ZrAgGe in P4/nmm, tetragonal
functional: LDA
calculated band gap: 0.00 eV

Ca$_{2}$AuP in R3m, rhombohedral
functional: PBEsol
remark: without LO-TO splitting
top optical phonon: 266 cm-1

CaRhBr$_{6}$ in R$\bar{3}$, rhombohedral
functional: r2SCAN
volume: 28.4 Å³/atom

Mg4HgPbSe4Te2 in Cm, -3% biaxial strain in the (010) plane
functional: r2SCAN
mean electron mass: 0.25 m_e

Pd2PtC2 in C2
functional: r2SCAN
volume: 12.5 Å³/atom

Fe6GaGe in P4/mmm, +1.5% biaxial strain in the (001) plane
functional: PBEsol
density of states within about 0.2 eV of the Fermi level: 0.526 states/eV per atom
spin polarisation near the Fermi level: -62.15 %
largest spin moment on one atom: 2.342 μB
magnetocrystalline anisotropy (positive for an easy axis): -0.007 meV/atom
magnetocrystalline anisotropy per volume (positive for an easy axis): -0.095 MJ/m³
orbital moment of the most magnetic element: 0.057 μB

NbW$_{5}$Mo$_{6}$ in Immm, orthorhombic
functional: PET-OMat-S (machine-learned potential)
energy of formation: -0.05 eV/atom

IrB2 in Pmmn
functional: optPBE-vdW
volume: 9.8 Å³/atom

GaB$_{2}$NP$_{2}$ in P3m1, trigonal
functional: HSE06
calculated band gap: 1.94 eV

KNaUCl$_{6}$ in Cm, monoclinic
functional: PBEsol
largest spin moment on one atom: 2.046 μB

MnTe2 in P63mc
functional: TPSS
net moment: 1.04 μB/atom

BaHfSb$_{2}$O$_{8}$ in P$\bar{3}$m1, trigonal
functional: SCAN
volume: 17.6 Å³/atom

Mn$_{4}$Pt$_{5}$ in I4/mmm, tetragonal
functional: PET-OMat-S (machine-learned potential)
lowest optical phonon at the zone centre (negative if imaginary): 49.53 cm⁻¹

Pd$_{4}$NiCuSn$_{2}$ in Pmmm, orthorhombic, under +1.5% shear between [010] and [001]
functional: r2SCAN
lowest optical phonon at the zone centre (negative if imaginary): 83.61 cm⁻¹

BaRhSO$_{6}$ in P312, trigonal
functional: MACE-MPA-0 (machine-learned potential)
shear modulus (Hill average): 42.42 GPa
Young's modulus (Hill average): 112.0 GPa
elastic constant C11: 211.8 GPa
elastic constant C12: 97.29 GPa
elastic constant C13: 53.62 GPa
elastic constant C33: 140.2 GPa

C$_{12}$H$_{24}$N$_{2}$Te$_{2}$ in P$\bar{1}$, triclinic
functional: r2SCAN+D3(BJ)-ATM+SOC
volume: 10.0 Å³/atom

Li₂RbAsCl₆ in No. 148
functional: SevenNet-l3i5 (machine-learned potential)
shear modulus (Hill average): 6.46 GPa
Young's modulus (Hill average): 16.86 GPa
elastic constant C11: 30.49 GPa
elastic constant C12: 10.74 GPa
elastic constant C13: 7.30 GPa
elastic constant C33: 21.14 GPa

Zr$_{4}$RuAlC$_{2}$ in P$\bar{6}$m2, hexagonal, under an applied pressure of 4 GPa
functional: LDA
calculated band gap: 0.00 eV

Fe$_{2}$ZnSi in P4/mmm, tetragonal, under uniaxial strain of +4.5% in the [001] direction, other dimensions fixed
functional: TPSS
density of states within about 0.2 eV of the Fermi level: 0.989 states/eV per atom
mean Fermi velocity: 2.750 10⁵ m/s
spin polarisation near the Fermi level: -52.26 %
largest spin moment on one atom: 1.091 μB

UAuCu4 in F-43m
functional: LDA
density of states within about 0.2 eV of the Fermi level: 1.996 states/eV per atom
spin polarisation near the Fermi level: 84.68 %
largest spin moment on one atom: 1.258 μB

CaGaSn in P63/mmc, at 2 GPa
functional: r2SCAN
lattice constant a: 4.432 Å
lattice constant c: 17.34 Å
density: 5.146 g/cm³
mean distance to the nearest neighbour: 2.839 Å
shortest distance from Ca to its first shell of neighbours: 2.943 Å
longest distance from Ca to its first shell of neighbours: 3.231 Å

Zr$_{2}$Mo$_{2}$CrC$_{5}$ in R3m, rhombohedral, -2% uniaxial deformation along [0001]
functional: PBEsol
density of states within about 0.2 eV of the Fermi level: 0.427 states/eV per atom
spin polarisation near the Fermi level: 28.28 %
largest spin moment on one atom: 1.468 μB
energy relative to the unstrained cell: 4.994 meV/atom
uniaxial stress, positive in tension: -7.439 GPa

inverse perovskite LiBaH$_{3}$
functional: HSE06@PBE
calculated smallest direct gap: 3.614 eV

InSe, 2D sheet, uniaxial strain of +0.8% parallel to the shortest primitive vector
functional: r2SCAN
remark: doubtful
hole mass (harmonic mean over directions): 4.438 m_e

TlNiAlF$_{6}$ in P312, trigonal
functional: RS-DDH
remark: doubtful: the k-points may have missed a band edge, or a crossing of bands
calculated band gap: 8.31 eV

CdHgSe$_{2}$ in Fd$\bar{3}$m, cubic
functional: TM
density of states within about 0.4 eV of the Fermi level: 0.389 states/eV per atom

Pt$_{2}$CuZn in Pmmm, orthorhombic
functional: HSEsol
density of states within about 0.2 eV of the Fermi level: 0.240 states/eV per atom
mean Fermi velocity: 10.90 10⁵ m/s

TlAg$_{2}$BiCl$_{6}$ in R$\bar{3}$, rhombohedral
functional: HSE06
volume: 32.5 Å³/atom

In6N2P3Sb in Pm, +0.5% biaxial strain in the (010) plane
functional: r2SCAN
volume: 23.3 Å³/atom

Zr$_{5}$SnSi$_{2}$ in I4/mcm, tetragonal, in the Ti$_{5}$SnSi$_{2}$ lattice
functional: r2SCAN
density of states within about 0.4 eV of the Fermi level: 0.699 states/eV per atom

AuZrP2 in P4/nmm
functional: r2SCAN
density: 8.462 g/cm³
mean distance to the nearest neighbour: 2.699 Å
lattice constant a: 3.743 Å
lattice constant c: 9.810 Å
mean distance from the Au site to its 8 nearest neighbours: 2.710 Å

Mg$_{3}$Cd$_{2}$BeSe$_{6}$ in P3m1, trigonal
functional: GLLB-SC
hole mass (harmonic mean over directions): 0.506 m_e